{"compound": "cubic Ba2AlNbO6 (barium aluminum niobate)", "space_group": "Fm-3m", "system": "O vacancy (VO), at the allowed chemical potentials that minimize its formation energy", "method": "r2SCAN with HSE06 band edges", "formation energy with Fermi level in mid gap [eV]": -0.33}
{"compound": "monoclinic Ba4Ga2O7", "space_group": "P2_1/c", "system": "interstitial O (O_{i}), at the allowed chemical potentials that minimize its formation energy", "method": "r2SCAN with HSE06 band edges", "remark": "further charges may be stable", "formation energy with Fermi level at valence band top (charge +1) [eV]": 0.64, "formation energy with Fermi level at valence band top (charge 0) [eV]": 1.50, "formation energy with Fermi level at valence band top (charge -1) [eV]": 3.59, "formation energy with Fermi level at valence band top (charge -2) [eV]": 5.50}
{"compound": "monoclinic CoSF", "space_group": "P2/m", "system": "(101) face, top layer F, then S, from the bulk band edges", "method": "HSE06", "electron affinity [eV]": 5.20}
{"compound": "orthorhombic Ca2VO4Cl", "space_group": "Pbcm", "system": "interstitial H (H_{i})", "method": "r2SCAN with HSE06 band edges", "transition level above valence band (+1/0) [eV]": 3.42, "transition level below conduction band (+1/0) [eV]": 1.51, "transition level above valence band (0/-1) [eV]": 4.02, "transition level below conduction band (0/-1) [eV]": 0.91}
{"compound": "tetragonal Zn2GaPN4", "space_group": "I-4", "system": "Ga on the Zn site (GaZn), at (0, 0, 0), Wyckoff 2a", "method": "DD-RSH-CAM", "transition level above valence band (+1/0) [eV]": 4.42, "transition level below conduction band (+1/0) [eV]": 0.04}
{"compound": "rhombohedral Ti4C3O", "space_group": "R-3m", "system": "(0001) face, top layer half a layer of O, then Ti", "method": "r2SCAN", "outer atoms move out from slab middle (O) [Å]": -0.27}
{"compound": "Nb3Si2", "space_group": "P4/mbm", "system": "(100) surface, ending in half a plane of Nb over Si", "method": "r2SCAN", "outer atoms move out from slab middle (Nb) [Å]": -0.21}
{"compound": "triclinic C7H6CuMo2N4O7", "space_group": "P-1", "system": "(011) face, top layer O (out of OH2), then 2 H (out of OH2) and N", "method": "r2SCAN+rVV10", "surface energy [J/m²]": 0.40}